Computed values

compound & functional & remark & result & experiment \\
\hline
Pm$\bar{3}$m LaZn(111) deposited on P4/mmm CoPt(101) & r²SCAN+rVV10 & - & work of separation 3.20 J/m²; shortest distance across 2.30 Å; contact potential -2.60 eV & - \\
I41/amd Sn(110) on Immm Nb3B4(001) & r²SCAN+rVV10 & - & work of separation 3.16 J/m²; shortest distance across 2.79 Å; contact potential 0.451 eV & - \\
Pnma SRO(101) deposited on R$\bar{3}$m Ba$_2$NF(10$\bar{1}$4) & r²SCAN+rVV10 & this method failed a lab check: work of separation & work of separation 3.56 J/m² & - \\
Al(111) on Al2O3(01−12) (corundum structure) & r²SCAN+rVV10 & this method failed a lab check: a work of adhesion's change between two substrates & work of separation 1.24 J/m²; work of adhesion (at most twice the metal's surface energy) 1.24 J/m²; contact angle 78.2 degrees & Al on Al2O3: work of adhesion = 0.95 J/m² (liquid metal, sessile drop) \\
C2/c Bi2Se3O10(100) on F-43m BeS(100) & r²SCAN+rVV10 & - & work of separation 0.811 J/m²; shortest distance across 1.54 Å; interface dipole 0.409 eV & - \\
thallium(0001) on germanium dioxide (0001) (quartz type) & r²SCAN+rVV10 & this method failed a lab check: a work of adhesion's change between two substrates & work of separation 0.350 J/m²; work of adhesion (at most twice the metal's surface energy) 0.352 J/m²; contact angle 104 degrees & - \\
Pm$\bar{3}$m YAg(111) deposited on Pm$\bar{3}$m FeNi$_3$(111) & r²SCAN+rVV10 & - & work of separation 3.16 J/m²; shortest distance across 2.58 Å; contact potential -1.62 eV & - \\
R$\bar{3}$m Ba$_2$PCl(10$\bar{1}$4) deposited on Fd$\bar{3}$m silicon(110), fit 2 & r²SCAN+rVV10 & - & work of separation 1.24 J/m²; shortest distance across 2.29 Å; interface dipole -2.93 eV & - \\